r²SCAN gives interstitial Zn in TiIrO4 [Cmmm] (remark: with the framework broken) a binding energy of one added Zn atom of -0.26 eV.
r²SCAN predicts that hexagonal OsCu$_{72}$Si$_{23}$ [No. 187] has a formation energy of -0.03 eV per atom.
r²SCAN gives trigonal Sc$_2$Hf$_3$N$_4$ [No. 164] a shear modulus of 87 GPa and a Young's modulus of 226 GPa.
r2SCAN+rVV10 predicts that orthorhombic Tl$_2$Cu$_2$SnTe$_4$ (010) [No. 42] has a surface energy of 0.33 J/m².